First-principles data

Formula & Symmetry & Case & Theory & Remark & Result \\
\hline
CaGaIr₂Si(100) surface & No. 129 & 8.2-Å-thick slab & r²SCAN & - & work function 4.15 eV \\
AgCu₉ & No. 12 & - & r²SCAN & - & unit-cell parameter a 8.130 Å; lattice parameter b 3.641 Å; length of lattice vector c 8.137 Å; density 9.372 g/cm³; mean nearest-neighbor separation 2.513 Å; conventional unit-cell parameter β 90.28 ° \\
Mg3MoN3 & Cmcm & (001) surface, 8.9 Å film & GGA-PBEsol & - & work function 3.28 eV \\
BaWO₄ (barium tungstate) & No. 15 & Sb_{W}, on 1 of 4 sublattice sites & sX-LDA & - & theoretical maximum gap around the Fermi energy 3.870 eV; theoretical gap between the highest occupied and lowest unoccupied levels 0.000 eV; total spin moment m_s of the cell 1 μ_B; maximum local spin moment 0.452 μ_B \\
TeSe3O8 & Pm & - & rev-vdW-DF2 & doubtful: two programs disagree under rev-vdW-DF2 & theoretical bandgap energy 3.31 eV \\
In₂STe₂(100) surface & No. 44 & 4.4-Å-thick slab & r²SCAN & - & electron affinity (EA) 3.82 eV \\
AuPd₃Sb₈ & No. 148 & Bi_{Sb} (next to 1 Au, 2 Pd and 1 Sb), on 1 of 16 sublattice sites & HSE06 & - & density of states N(E) averaged over approximately E_F ± 0.4 eV 0.292 states/eV per atom \\
FrLuO₂ & No. 194 & Vac_{Fr} (q = 0), cell size N_atoms = 32 & HSE06 & doubtful: the cell's symmetry or starting geometry may have kept it from a lower structure & theoretical maximum gap around the Fermi energy 3.800 eV; theoretical gap between the highest occupied and lowest unoccupied levels 0.000 eV; total spin moment m_s of the cell 0.500 μ_B; maximum local spin moment 0.042 μ_B \\
ScTe (scandium monotelluride) & No. 194 & Se_{Te} (site 2 of 2), on 1 of 16 sublattice sites & r²SCAN & - & ΔE_sub -0.68 eV \\
BSe (boron monoselenide) & - & freestanding sheet & HSEsol & - & electron affinity (EA) 2.55 eV \\
TiPd2In & Fm-3m & (110) surface, 6.7 Å film & HSE06 & - & density of states N(E) averaged over approximately E_F ± 0.2 eV 0.515 states/eV per atom \\
Ga₃Zn₃Zr₂ & No. 47 & Si_{Ga} (next to 2 Ga, 6 Zn and 4 Zr), on 1 of 12 sublattice sites & r2SCAN+SOC & - & density of states N(E) averaged over approximately E_F ± 0.4 eV 0.247 states/eV per atom \\
NTi₂Zn & - & (101̄0) thin film, thickness ≈ 13 Å, Zr substituted for the outermost Ti & HSE06 & - & work function 3.74 eV \\
Cu₄Sn₂Sr(101) surface & No. 140 & 14.0-Å-thick slab & r²SCAN & - & specific surface energy 0.95 J/m² \\
Hf3Ti3Ge2Si & P-62m & (10-10) surface, 6.0 Å film & r²SCAN & - & mean nearest-neighbor separation 2.625 Å; slab thickness between the outermost nuclei 4.454 Å; min. internuclear distance 2.522 Å \\
HfZr4CN4 & Imm2 & (010) surface, 4.6 Å film & GGA-PBEsol & doubtful & density of states N(E) averaged over approximately E_F ± 0.2 eV 0.485 states/eV per atom \\
F₈NiY₂(110) surface & No. 12 & 5.5-Å-thick slab & GGA-PBEsol & - & specific surface energy 1.05 J/m² \\
Mo₃Ta₄(100) surface & No. 12 & 15.2-Å-thick slab & GGA-PBEsol & - & specific surface energy 3.18 J/m² \\
CaIr₂Zn₄ & No. 139 & Vac_{Ir} (q = 0), relative to the pure elements, supercell of 28 atoms & GGA-PBEsol & - & formation energy 1.91 eV \\
GeHfO₃ & No. 160 & vanadium substitutional on hafnium, on 1 of 9 sublattice sites & GAM & doubtful: it includes the strain energy of another functional's geometry & ΔE_sub 4.11 eV \\
Al₂InP₃(010) surface & No. 9 & 11.9-Å-thick slab & N12 & - & ionization energy 5.34 eV \\
Ca₅Ga(110) surface & No. 123 & 10.6-Å-thick slab & GGA-PBEsol & - & specific surface energy 0.56 J/m² \\
Co₃La₃Sb(0001) surface & No. 176 & 6.4-Å-thick slab & HSE06 & - & net magnetic moment μ 0.05 μB per atom \\
CaY6Se8 & Fm-3m & - & r²SCAN & - & heat of formation -2.15 eV per atom \\
Hg₂Te₅Zn₃ & No. 8 & - & r²SCAN & - & unit-cell parameter a 7.701 Å; lattice parameter b 4.447 Å; length of lattice vector c 18.41 Å \\
Ta2O3 & R-3 & - & SevenNet-l3i5+D3(BJ) (machine-learned potential) & - & volume 13.6 Å³/atom \\
BiNiO₄ & No. 109 & - & PET-OMat-S (machine-learned potential) & - & volume 12.5 Å³/atom \\
Ba₂MnOS₅U & No. 107 & - & SOGGA & - & volume 22.0 Å³/atom \\
AlB₂N₂P(100) surface & No. 119 & 5.9-Å-thick slab & r2SCAN+D3(BJ)-ATM & doubtful: the cells may differ in a second way, such as a distortion that only some of them made, so their differences needn't come from the stated change & specific surface energy 1.15 J/m² \\
AuIr₂Te₄ & No. 227 & Vac_{Te} (q = 0), cell size N_atoms = 56 & r²SCAN & - & mean outward NN displacement Δr around the defect 0.177 Å; largest displacement magnitude among host-lattice atoms 0.453 Å \\
CoGe₂PdSi₂(112̄0) surface & No. 160 & 4.0-Å-thick slab & vdW-DF-cx & - & density of states N(E) averaged over approximately E_F ± 0.2 eV 0.516 states/eV per atom \\
AsRhZr(101̄0) surface & No. 189 & 22.9-Å-thick slab & r²SCAN & - & theoretical bandgap energy 0.00 eV \\